Calculated properties

Within HSE06, V2CrI6 in C2/m is found to have an electronic band gap at the HSE06 level of 1.76 eV.
Within r2SCAN, CsPbAlTe3 in Cmcm is found to have a calculated density of 5.19 g/cm³, an energy relative to competing phases of 35 meV/atom and a cohesive energy Ec of 3.13 eV per atom.
LuOCl in R-3m was studied in PBE, where its calculated density equals 6.08 g/cm³, its energy relative to competing phases equals -78 meV/atom and its cohesive energy Ec equals 5.96 eV per atom.
Within r2SCAN+U, CoAlF6 in R-3 (no spin) is found to have a formation energy of -2.93 eV per atom.
Mg2Au in Pnma was studied in r2SCAN, where its net spin moment equals 0.00 μ_B/atom.
fergusonite NbGdO4 was studied in r2SCAN+rVV10, where its shear modulus equals 64 GPa and its modulus of elasticity in tension equals 168 GPa.
When MnK2O4 (Pnma) is measured, the density is 2.8 g/cm³ (296 K). MnK2O4 in Cmcm was studied in r2SCAN+U, where its calculated density equals 2.65 g/cm³ and its energy relative to competing phases equals 23 meV/atom.
PBr3 in Pnma was studied in PBE+D3, where its formation energy equals -0.33 eV per atom.
Pr3SbTe3 in R3c was studied in PBE, where its V/N equals 31.6 Å³/atom.
Within r2SCAN+rVV10, ClOF3 in P21/m is found to have a V/N of 14.0 Å³/atom.
CaC2 in C2/m was studied in r2SCAN, where its theoretical Eg equals 3.05 eV.
Within r2SCAN+U, Fe4Ac3LaO12 in P42/nmc is found to have a ferromagnetic stabilization energy relative to the lowest competing magnetic order of -263 meV per magnetic atom.
Within r2SCAN, Cd3N2 in R-3c is found to have a theoretical Eg of 0.00 eV.
Within r2SCAN, GaAu2Sc in Fm-3m is found to have a compression modulus of 120 GPa.
Cu3Pt2Y in Imm2 was studied in r2SCAN, where its calculated density equals 11.73 g/cm³, its cohesive energy Ec equals 5.11 eV per atom and its electronic DOS g(EF) equals 0.22 per eV per atom.
Sn3Zr5Li in P63/mcm was studied in r2SCAN, where its formation energy equals -0.51 eV per atom.